With r²SCAN+rVV10, we obtain for the etch step (*Si)2(*SiCl)SiCl → the surface without it + SiCl2(g) (SiCl2 leaving, with its neighbour's Cl; biaxially strained by -2%) on Cl-terminated Si(100)-(2×1) (one Cl per dimer atom) (1.14 nm² supercell) (remark: this method missed its lab check on barriers; for the first to leave a perfect terrace; the product is barely a minimum) an energy barrier for the back reaction from the adsorbed product complex of 0.03 eV.
With PBE0-D3(BJ)//ωB97X-D3(BJ), we obtain for the gas-phase ion-pair formation e⁻ + AsHBr2 → AsBr2⁺ + H⁻ + e⁻ (remark: not checked against measurements) a thermodynamic energy threshold E_thr at 0 K of 10.47 eV.
With RPBE on rescaled r²SCAN geometries, we obtain for interstitial N paired with Mn substituting for Cu in cubic Cu (Fm-3m, No. 225) (supercell, N_sites = 108) (remark: not checked against measurements; only an order of magnitude, with no vibrational entropy) a common logarithm of the equilibrium pair formation constant at 100 °C (pairs over the product of unbound solutes, each normalised per host atom, at infinite dilution) of 9.7 and a common logarithm of the equilibrium pair formation constant at 400 °C (pairs over the product of unbound solutes, each normalised per host atom, at infinite dilution) of 5.7.
Calculations on hydroxylated wurtzite-structure ZnO(0001) with 5.6 bridging OH per nm², following replacement of 3.7 OH per nm² with F (surface unit cell of 1.08 nm²) with RPBE//r²SCAN+rVV10 (remark: the polar slab has an unscreened field) yield a vacuum-level shift ΔE_vac from the unmodified surface, with the slab-interior potential as reference of 1.62 eV.